First-principles data

Crystal & Case & Theory & Remark & Result \\
\hline
aqueous oxidation of the Si-Si bond of SiH2-SiH2 in the ring SiH2(SiH2)5 (a cluster model of amorphous silicon) by HO2⁻ & stepwise oxidation mechanism, 3 additional explicit waters, etchant concentration 1 mol/L & r2SCAN-D4/SMD//B3LYP-D4 & this method missed its lab check; the change with temperature is unreliable & lg(k/s⁻¹) per bond from Eyring theory at 80 °C and c(etchant) = 1 mol/L 6.4 \\
Si-O bond breaking by H₃PO₄(aq) in a cluster model of HSQ (SiH₂(OH)-OSiH₃) & associative attack at 1 molar etchant, with 3 more water molecules included explicitly & ωB97M-V/C-PCM//B3LYP-D4 & this method missed its lab check; the change with temperature is unreliable & lg(k/s⁻¹) per bond from Eyring theory at 80 °C and c(etchant) = 1 mol/L 2.1; lg(k/s⁻¹) per bond from Eyring theory at 160 °C and c(etchant) = 1 mol/L 2.1 \\
aqueous cleavage of the Si-O bond of Si(CH3)3-OSi(OH)3 (a cluster model of a silylated oxide or low-k film) by HF with H3PO4 & 3 extra explicit H2O, [preassociated etchant] = 1 M, direct route, no adduct & ωB97M-V/C-PCM//B3LYP-D4 & this method missed its lab check; the change with temperature is unreliable & log10 of the Eyring rate constant per bond (s⁻¹) at 80 °C and 1 M preassociated etchant -4.0; log10 of the Eyring rate constant per bond (s⁻¹) at 160 °C and 1 M preassociated etchant -2.8 \\
the aqueous oxidation of the Ge-Ge bond of GeH2(GeH3)-GeH3 (a cluster model of germanium) by Cl2 & 3 further explicit waters, etchant at 1 mol/L, one-step oxidation & PBE0-D3(BJ)/SMD//B3LYP-D4 & this method missed its lab check; the change with temperature is unreliable; ωB97M-V's barriers for Ge and SiGe are far above those from measured etch rates & lg(k/s⁻¹) per bond from Eyring theory at 80 °C and c(etchant) = 1 mol/L 0.7 \\
Mo-O bond breaking by H2O in the water-solvated MoO₂(OH)-OMoO₂OH cluster model of MoO₃ & hydrolysis pathway, in pure water, 3 extra water molecules treated explicitly & r2SCAN-D4/SMD//B3LYP-D4 & this method missed its lab check; the change with temperature is unreliable; rough, as its top isn't a saddle; the metal has fewer neighbors than in many solids, so may react far more easily than its film; the metal may hold too few waters; ωB97M-V's barriers on metals are below measured ones; forms with a further bridge, which can be much lower, were left out & log10 of the per-bond transition state theory rate in s⁻¹ at 80 °C in pure H2O 9.7; log10 of the per-bond transition state theory rate in s⁻¹ at 160 °C in pure H2O 9.2 \\
breaking of the silicon-silicon bond in Si(SiH₃)₂F-SiH₃ (a molecular model of silicon) by liquid water & microsolvated by 3 additional waters, in pure water, associative channel & PBE0-D3(BJ)/SMD//B3LYP-D4 & this method missed its lab check; the change with temperature is unreliable & log10 of the per-bond transition state theory rate in s⁻¹ at 80 °C in pure H2O -3.3; log10 of the per-bond transition state theory rate in s⁻¹ at 160 °C in pure H2O -1.8 \\
the aqueous cleavage of the Si-N bond of Si(NH2)3-NH2 (a cluster model of silicon nitride) by OH⁻ with N(CH3)4⁺ & 3 further explicit waters, etchant at 1 mol/L, its parts already together, associative path & ωB97M-V/C-PCM//B3LYP-D4 & this method missed its lab check; the change with temperature is unreliable; ωB97M-V's Si-N barriers are far below those from measured etch rates & log10 of the Eyring rate constant per bond (s⁻¹) at 80 °C and 1 M preassociated etchant 2.2 \\
reaction SiH₂(SiH₃)-SiH₃ + F⁻ (Si-Si cleavage, aqueous, Si cluster model) & 1 further explicit water, etchant at 1 mol/L, associative path & DLPNO-CCSD(T)/CBS//B3LYP-D4 plus ωB97M-V/SMD solvation & this method missed its lab check; the change with temperature is unreliable; rough, as its top isn't a saddle; with so few waters the separated reactants lie too high, so the etchant seems too reactive & lg(k/s⁻¹) per bond from Eyring theory at 80 °C and c(etchant) = 1 mol/L 2.4 \\
the aqueous cleavage of the Si-N bond of Si(OSiH3)(NH2)2-NHSiH3 (a cluster model of silicon oxynitride) by OH⁻ & 3 further explicit waters, etchant at 1 mol/L, associative path & ωB97M-V/C-PCM//B3LYP-D4 & this method missed its lab check; the change with temperature is unreliable; ωB97M-V's Si-N barriers are far below those from measured etch rates & lg(k/s⁻¹) per bond from Eyring theory at 80 °C and c(etchant) = 1 mol/L 1.8 \\
the aqueous cleavage of the Si-O bond of Si((CH2)3NH2)(OH)2-OSiH3 (a cluster model of a low-k film or a silane's monolayer) by OH⁻ & 3 further explicit waters, etchant at 1 mol/L, associative path & ωB97M-V/C-PCM//B3LYP-D4 & this method missed its lab check; the change with temperature is unreliable & lg(k/s⁻¹) per bond from Eyring theory at 80 °C and c(etchant) = 1 mol/L 3.8 \\
aqueous oxidation of the Si-Si bond of SiH2-SiH2 in the ring SiH2(SiH2)4 (a cluster model of amorphous silicon) by HO2⁻ & stepwise oxidation mechanism, 3 additional explicit waters, etchant concentration 1 mol/L & PBE0-D3(BJ)/SMD//B3LYP-D4 & this method missed its lab check; the change with temperature is unreliable & lg(k/s⁻¹) per bond from Eyring theory at 80 °C and c(etchant) = 1 mol/L 4.8 \\
Si–O bond cleavage in Si(OH)₃-OSiH₃ (a cluster model of SiO₂) by F⁻ in aqueous solution & associative attack at 1 molar etchant, with 4 more water molecules included explicitly & r2SCAN-D4/SMD//B3LYP-D4 & this method missed its lab check; the change with temperature is unreliable & lg(k/s⁻¹) per bond from Eyring theory at 80 °C and c(etchant) = 1 mol/L 4.3 \\